Calculated properties

When a neutral Co_Ni center (site 3 of 3) in CoNi7 (P-6m2, No. 187) (supercell of 24 atoms) is calculated with r²SCAN, the electronic density of states near the Fermi level (within about 0.4 eV) is 1.274 states/eV per atom, the spin polarization ratio near the Fermi energy is -78.31 %, the net spin magnetic moment per cell is 22.28 μ_B and the highest spin moment of any atom is 2.053 μ_B. We ran r²SCAN on TiRu2IrCo4 (C2/m) and found that its electronic density of states near the Fermi level (within about 0.4 eV) is 1.175 states/eV per atom. When Mg3CoF8 (C2/m, No. 12) is calculated with r²SCAN, the V/N is 10.9 Å^3/atom. When MgLaCuP2 (P3m1) is calculated with HSE06, the computed band-gap energy is 1.14 eV. When Hf3Zr3In (P63/m, No. 176) is calculated with MS-PBEl, the electronic density of states near the Fermi level (within about 0.4 eV) is 1.017 states/eV per atom. We ran PBEsol on a neutral Nb interstitial in LaNbSi3 (P63/mmc) (30-atom cell, from the pure elements) and found that its formation enthalpy is 4.05 eV. When vanadium incorporated on the Mo sublattice in alpha-molybdenum trioxide (25% V doping) is calculated with rVV10 (remark: doubtful: the moment doesn't fit the electron count, so bands are partly filled on this k-mesh), the net spin magnetic moment per cell is 0.865 μ_B and the highest spin moment of any atom is 0.412 μ_B. We ran PBEsol on NbCu2 (P6/mmm, No. 191) and found that its electronic density of states near the Fermi level (within about 0.2 eV) is 0.303 states/eV per atom and its Fermi-surface average of vF is 5.499 10⁵ m/s. When a neutral Al interstitial in BaAl2S4 (P4/nbm) (28-atom cell) is calculated with PBEsol (remark: doubtful: two programs disagree under PBEsol), the highest spin moment of any atom is 0.356 μ_B. We ran MS-B86bl on the SrLaPt2P2 (11-20) surface (P-3m1, No. 164) (slab thickness = 8.3 Å) (remark: doubtful: it includes the strain energy of another functional's geometry) and found that its surface energy per unit area is 1.10 J/m^2. We ran r²SCAN on the Sc4IrNi2 (0001) surface (R-3m, No. 166) (slab thickness = 7.2 Å) and found that its avg. NN distance rNN is 2.669 Å, its extent of the slab's atomic coordinates along the surface normal is 5.415 Å and its smallest interatomic separation is 2.640 Å. We ran HSE12 on the (11-20) surface of Au4In2Sb (R-3m) (3.6 Å film) and found that its computed band-gap energy is 0.00 eV. We ran MACE-MPA-0 (machine-learned potential) on a neutral Rh_Ge center in CaRh2GaGe (I4mm, No. 107) (25-atom supercell, referenced to the pure elements) and found that its formation enthalpy is 1.88 eV. We ran HSE06 on Sc3BiTe2 (I4/mmm, No. 139) and found that its computed band-gap energy is 0.00 eV. We ran HSE06 on the Fe7Co2 (10-10) surface (P-3m1, No. 164) (slab thickness = 3.4 Å) (remark: doubtful) and found that its work function is 3.94 eV. We ran r²SCAN on the Mg2CuAs2O8 (0 0 1) surface (P-1, No. 2) (slab thickness = 12.4 Å) and found that its ionization energy is 7.54 eV. When Sr2NiCu (P63/mmc) is calculated with PET-OMat-S (machine-learned potential), the second-order elastic constant C44 is 12.46 GPa, the Hill-averaged Poisson ratio is 0.263, the longitudinal wave speed cL in a polycrystal is 3.435 km s⁻¹, the shear sound speed (polycrystalline) is 1.949 km s⁻¹ and the Debye temperature from elastic constants is 208.8 K. When a neutral Te vacancy (site 6 of 6) in a sheet of InGa2Te3 (36-atom cell, from the pure elements) is calculated with HSE06 (remark: doubtful: it includes the strain energy of another functional's geometry), the formation enthalpy is 1.99 eV. We ran PBEsol on an Al_Ga center (4-fold site) in YRh2Ga2 (Cmme, No. 67) (1/12 substitution) and found that its ΔE_sub is -0.24 eV. We ran PBEsol on a Pd_Ir center in L12 TiIr3 (1/24 substitution) and found that its ΔE_sub is 0.27 eV. When Bi substituting for Te (site 1 of 4) in In7GaTe4Se4 (Pm) (1 in 8) is calculated with PET-OMat-S (machine-learned potential) (remark: doubtful: it includes the strain energy of another functional's geometry), the ΔE_sub is 1.45 eV. We ran TASK on a neutral V_Cl center (site 2 of 3) in HMnCl3 (P-1, No. 2) (supercell of 30 atoms) (remark: not the ground state) and found that its computed largest gap near EF is 2.135 eV and its computed HOMO-LUMO gap is 2.135 eV. When InFe2Co9N3 (P-3m1) is calculated with N12, the total magnetic moment per atom is 1.14 μ_B/atom. We ran r²SCAN on a neutral Ga_Sc center (site 2 of 4) in Sc7GaN8 (C2/m, No. 12) (supercell of 32 atoms) and found that its computed largest gap near EF is 0.841 eV and its computed HOMO-LUMO gap is 0.841 eV.